InAs:N (F-43m, N_N = 2.8×10²⁰ cm⁻³, 1.56% of As sites), periodically arranged neutral impurities, cell dimensions from r2SCAN+rVV10 for the undoped crystal, no spin-orbit interaction by TASK on r2SCAN geometries (remark: not checked against measurements) => shift on doping of the lowest level into which the conduction band edge splits -0.220 eV, spectral weight of the lowest level into which the conduction band edge splits 83 %, shift on doping of the second-lowest level into which the conduction band edge splits 0.722 eV, spectral weight of the second-lowest level into which the conduction band edge splits 14 %
HfS2 (P-3m1) with 1.04% Cl substitution for S (3.1×10²⁰ cm⁻³), periodically doped bulk layered solid, neutral dopants, cell held at the pristine r2SCAN+rVV10 size and shape, no spin-orbit interaction by r2SCAN on r2SCAN+rVV10 geometries (remark: not checked against measurements) => shift on doping of the lowest level into which the conduction band edge splits -0.028 eV, spectral weight of the lowest level into which the conduction band edge splits 82 %, shift on doping of the second-lowest level into which the conduction band edge splits 0.097 eV, spectral weight of the second-lowest level into which the conduction band edge splits 17 %
Bi-doped β-Ga2O3 (C2/m, 1.67% of Ga sites substituted, 6.3×10²⁰ cm⁻³), charge-neutral periodic doping, site bonded to 6 oxygen atoms, cell fixed to the undoped r2SCAN lattice, no spin-orbit interaction by LAK on r2SCAN geometries (remark: not checked against measurements) => shift on doping of the lowest level into which the conduction band edge splits -2.037 eV, spectral weight of the lowest level into which the conduction band edge splits 12 %, shift on doping of the second-lowest level into which the conduction band edge splits 0.169 eV, spectral weight of the second-lowest level into which the conduction band edge splits 87 %
In2O3 (Ia-3) with Bi on 6.25% of the In sites (1.9×10²¹ cm⁻³), periodic array of neutral dopants, site beside 6 O, at the undoped r2SCAN lattice, site symmetry -3, no spin-orbit coupling by r2SCAN meta-GGA (remark: not checked against measurements; another form is close in energy, and other methods may prefer it; the conduction band edge is ill-defined) => shift on doping of the lowest level into which the conduction band edge splits -1.195 eV, spectral weight of the lowest level into which the conduction band edge splits 49 %, shift on doping of the second-lowest level into which the conduction band edge splits 0.840 eV, spectral weight of the second-lowest level into which the conduction band edge splits 48 %